At the harmonic transition-state theory on RPBE//rev-vdW-DF2 level, the reaction Ru(EtCp)(dmpd)* + O* → Ru(EtCp)* + CH3C(CH2)CHC(CH3)CH2O* on Ru(0001) precovered with 7.5 O per nm² (1.59 nm² cell, dmpd: 2,4-dimethylpentadienyl) (remark: the barrier may be too low, as DFT didn't follow the whole path; the path may rise further; only an estimate, as no saddle converged; may be too fast, as any rise to the separated fragments isn't counted) shows a log₁₀(k_1/s⁻¹), forward step, per site with θ = 1 for each adsorbed reactant, T = 200 °C of -18.0, a log₁₀(k_1/s⁻¹), forward step, per site with θ = 1 for each adsorbed reactant, T = 300 °C of -12.3 and a log₁₀(k_1/s⁻¹), forward step, per site with θ = 1 for each adsorbed reactant, T = 400 °C of -8.3.

At the harmonic transition-state theory on r²SCAN+rVV10//rev-vdW-DF2 level, the reaction Cu(hfac)(cod)* → Cu(cyclo[CH2CH2CHCHCH2CHCHCH])(hfac)* + H* on Al/Cu-terminated θ-CuAl2(101) (cod: 1,5-cyclooctadiene, hfac: hexafluoroacetylacetonate) (remark: the same calculation in rev-vdW-DF2 missed its lab check on barriers; it probably has a faster way to split; further bonds break past the saddle) shows a base-10 logarithm of the forward reaction rate constant in s⁻¹ at 200 °C of 0.2, a base-10 logarithm of the forward reaction rate constant in s⁻¹ at 300 °C of 2.4, a base-10 logarithm of the forward reaction rate constant in s⁻¹ at 400 °C of 4.0 and a log10 of the reaction probability per incident gas molecule at 300 °C of 0.0.

At the harmonic transition-state theory on r²SCAN+rVV10//rev-vdW-DF2 level, the loss of one Cl atom from adsorbed HfHCl2 to the Hf/N-terminated HfN(100) surface, leaving HfHCl* and Cl* (remark: the same calculation in rev-vdW-DF2 missed its lab check on barriers) shows a base-10 logarithm of the forward reaction rate constant in s⁻¹ at 200 °C of 5.1, a base-10 logarithm of the forward reaction rate constant in s⁻¹ at 300 °C of 6.4, a base-10 logarithm of the forward reaction rate constant in s⁻¹ at 400 °C of 7.4 and a common logarithm of the rate constant of the back reaction in s⁻¹ per site, at 300 °C and unit coverages of 8.0.

According to harmonic transition-state theory on r²SCAN+rVV10//rev-vdW-DF2, the reaction CHCHC* → C2H2* + C* on Al-terminated NiAl(100) (remark: the same calculation in rev-vdW-DF2 missed its lab check on barriers) has a base-10 logarithm of the forward reaction rate constant in s⁻¹ at 200 °C of 2.7, a base-10 logarithm of the forward reaction rate constant in s⁻¹ at 300 °C of 4.5, a base-10 logarithm of the forward reaction rate constant in s⁻¹ at 400 °C of 5.7 and a common logarithm of the rate constant of the back reaction in s⁻¹ per site, at 300 °C and unit coverages of -3.4.

At the harmonic transition-state theory on RPBE//rev-vdW-DF2 level, the decomposition of surface-bound Al(CH2CHCH2)(CH3)2 to surface-bound Al(CH2CHCH2)(CH3) and CH3 on aluminum-terminated Ni2Al3(10-11) shows a base-10 logarithm of the forward reaction rate constant in s⁻¹ at 200 °C of 7.9, a base-10 logarithm of the forward reaction rate constant in s⁻¹ at 300 °C of 8.7, a base-10 logarithm of the forward reaction rate constant in s⁻¹ at 400 °C of 9.2, a common logarithm of the rate constant of the back reaction in s⁻¹ per site, at 300 °C and unit coverages of 4.4 and a log10 of the reaction probability per incident gas molecule at 300 °C of -0.8.

According to harmonic transition-state theory on optB88-vdW//rev-vdW-DF2, SiH4* dissociation to SiH3* + H* on the (111) face of Si-terminated CoSi2 carrying 0.7 diisopropyl-diazabutadiene per nm² (1.49 nm² cell, iPr-dad: 1,4-diisopropyl-1,4-diazabutadiene) (remark: the same calculation in rev-vdW-DF2 missed its lab check on clean surfaces' barriers; DFT didn't follow the whole path) has a base-10 logarithm of the forward reaction rate constant in s⁻¹ at 200 °C of 7.5, a base-10 logarithm of the forward reaction rate constant in s⁻¹ at 300 °C of 8.3, a base-10 logarithm of the forward reaction rate constant in s⁻¹ at 400 °C of 8.8, a common logarithm of the rate constant of the back reaction in s⁻¹ per site, at 300 °C and unit coverages of 2.4 and a log10 of the reactive sticking probability at 300 °C, assuming no blocking by the layer of -2.7.

According to harmonic transition-state theory on optB88-vdW//rev-vdW-DF2, the reaction SiH2OC(CF3)(CHC(CF3)(O))* → SiHOC(CF3)(CHC(CF3)(O))* + H* on Rh(100) (remark: the same calculation in rev-vdW-DF2 missed its lab check on barriers; the saddle is mainly another motion than the bond's breaking; further bonds break past the saddle) has a base-10 logarithm of the forward reaction rate constant in s⁻¹ at 200 °C of 12.3, a base-10 logarithm of the forward reaction rate constant in s⁻¹ at 300 °C of 12.3, a base-10 logarithm of the forward reaction rate constant in s⁻¹ at 400 °C of 12.4 and a common logarithm of the rate constant of the back reaction in s⁻¹ per site, at 300 °C and unit coverages of 4.5.

According to harmonic transition-state theory on RPBE//rev-vdW-DF2, the reaction Ir(EtCp)* → Ir* + (EtCp)* on Ir(100) (remark: DFT didn't follow the whole path) has a base-10 logarithm of the forward reaction rate constant in s⁻¹ at 200 °C of -6.1, a base-10 logarithm of the forward reaction rate constant in s⁻¹ at 300 °C of -2.8, a base-10 logarithm of the forward reaction rate constant in s⁻¹ at 400 °C of -0.4 and a common logarithm of the rate constant of the back reaction in s⁻¹ per site, at 300 °C and unit coverages of 1.7.